We ran WC on Ca-site Cd in Au4Y2MgCa [R-3m, #166] (on 1 of 4 sublattice sites) and found that its density of states within about 0.4 eV of the Fermi level is 0.549 states/eV per atom.
When ZrTi2NiSi4 [Pm] is calculated with vdW-DF2, the density of states within about 0.4 eV of the Fermi level is 0.608 states/eV per atom.